Ti$_{4}$AlN$_{2}$S (P$\bar{6}$m2, #187)
functional: r²SCAN
interband ε2 (3 eV): 12
interband ε2 (5 eV): 9.6

Bi$_{4}$AgTe$_{7}$ (P$\bar{3}$m1, #164)
functional: r2SCAN+rVV10
interband ε2 (3 eV): 24
interband ε2 (5 eV): 2.5

Ca2InGa2 (C2/m)
functional: r²SCAN
interband ε2 (0.5 eV): 26
interband ε2 (0.75 eV): 20
interband ε2 (1 eV): 21
interband ε2 (1.25 eV): 28
interband ε2 (1.5 eV): 27
interband ε2 (2 eV): 21

Ru5GeSi4 (P4/mmm)
functional: r²SCAN
interband ε2 (0.5 eV): 33
interband ε2 (0.75 eV): 17
interband ε2 (1 eV): 9.8
interband ε2 (1.25 eV): 8.4
interband ε2 (1.5 eV): 9.7
interband ε2 (2 eV): 12

La$_{8}$Sb$_{3}$AsTe$_{4}$ (R$\bar{3}$m, #166)
functional: r2SCAN+rVV10
interband ε2 (3 eV): 8.1
interband ε2 (5 eV): 8.8

TaSe$_{2}$ (tantalum diselenide) (R$\bar{3}$m, #166)
functional: r2SCAN+rVV10
interband ε2 (3 eV): 2.7
interband ε2 (5 eV): 9.9

NH$_{4}$AgCl$_{3}$ (P$\bar{4}$m2, #115)
functional: r²SCAN
interband ε2 (0.5 eV): 9.1
interband ε2 (0.75 eV): 8.1
interband ε2 (1 eV): 3.1
interband ε2 (1.25 eV): 1.2
interband ε2 (1.5 eV): 1.7
interband ε2 (2 eV): 1.0

SnAuNd (P6$_{3}$/mmc, #194)
functional: r²SCAN
interband ε2 (0.5 eV): 20
interband ε2 (0.75 eV): 70
interband ε2 (1 eV): 28
interband ε2 (1.25 eV): 23
interband ε2 (1.5 eV): 27
interband ε2 (2 eV): 15

Ta$_{3}$HfC$_{2}$ (P$\bar{3}$m1, #164)
functional: r²SCAN
interband ε2 (0.5 eV): 47
interband ε2 (0.75 eV): 31
interband ε2 (1 eV): 22
interband ε2 (1.25 eV): 22
interband ε2 (1.5 eV): 21
interband ε2 (2 eV): 19

MgAg6Zn (P-6m2)
functional: r²SCAN
interband ε2 (3 eV): 2.2
interband ε2 (5 eV): 3.8

Ni$_{20}$Nb$_{3}$B$_{6}$ (Fm$\bar{3}$m, #225)
functional: r²SCAN
interband ε2 (3 eV): 18
interband ε2 (5 eV): 8.7

ScRhCuAl (F-43m)
functional: r²SCAN
interband ε2 (3 eV): 13
interband ε2 (5 eV): 13

Pt$_{4}$Pd$_{2}$Mg$_{2}$B (I4/mmm, #139)
functional: r²SCAN
interband ε2 (0.5 eV): 45
interband ε2 (0.75 eV): 42
interband ε2 (1 eV): 30
interband ε2 (1.25 eV): 29
interband ε2 (1.5 eV): 40
interband ε2 (2 eV): 28

InZn$_{2}$Au$_{2}$Sr (P$\bar{3}$m1, #164)
functional: r²SCAN
interband ε2 (3 eV): 8.5
interband ε2 (5 eV): 3.7

CaPd2Al3 (P6/mmm)
functional: r²SCAN
interband ε2 (0.5 eV): 70
interband ε2 (0.75 eV): 46
interband ε2 (1 eV): 29
interband ε2 (1.25 eV): 16
interband ε2 (1.5 eV): 8.6
interband ε2 (2 eV): 6.5

Nb$_{3}$Ta$_{2}$Zr (P4/mmm, #123)
functional: r²SCAN
interband ε2 (3 eV): 16
interband ε2 (5 eV): 16